DFT results

We ran r2SCAN+rVV10 on polar orthorhombic HfO₂ (space group Pca2_1) with 6.25% of the cations replaced by Ba and 12.5% by Ta (fully relaxed (zero stress), one Hf₂₆Ta₄Ba₂O₆₄ SQS realization, single ferroelectric domain, Voigt axes 1 ∥ long lattice vector and 3 ∥ P counted from fluorite) and found that its clamped-ion piezoelectric constant e33 is 0.60 C/m2, its internal-strain contribution to the piezoelectric constant e33 is -2.02 C/m2 and its clamped-ion elastic constant C33 is 432 GPa. When polar orthorhombic (Pca2_1) ZrO₂, Mg on 3.12% of cation sites, compensating O vacancies on 1.56% of O sites, uncompensated O vacancies on 1.56% of O sites (fully relaxed (zero stress), one Zr₃₁MgO₆₂ SQS realization, single ferroelectric domain, Voigt axes 1 ∥ long lattice vector and 3 ∥ P counted from fluorite) is calculated with r2SCAN+rVV10, the clamped-ion piezoelectric constant e33 is 0.61 C/m2, the internal-strain contribution to the piezoelectric constant e33 is -2.26 C/m2 and the clamped-ion elastic constant C33 is 412 GPa.